At the r²SCAN level, the zirconium cobalt antimonide Zr₅CoSb₃ (P6₃/mcm) shows a mean Bader charge (Zr) of 1.19 e, a mean Bader charge (Co) of -1.33 e and a mean Bader charge (Sb) of -1.55 e.

At the r2SCAN+rVV10 level, Sc₃CF₃ (R3̄) shows a mean Bader charge (Sc) of 1.72 e, a mean Bader charge (C) of -2.33 e and a mean Bader charge (F) of -0.84 e.